According to rev-vdW-DF2, an interstitial F atom in the subsurface layers of the Al/Ir-terminated IrAl(110) slab (F coverage 5.9 atoms/nm² (3 per cell), most weakly bound atom at its most stable subsurface site within 2.15 Å of the surface, the rest staying adsorbed) (remark: this method missed its lab check on pure metals; a whole plane shifted sideways, so it may depend on the slab's size) has an energy referenced to fluorine adsorbed on the surface of 4.90 eV.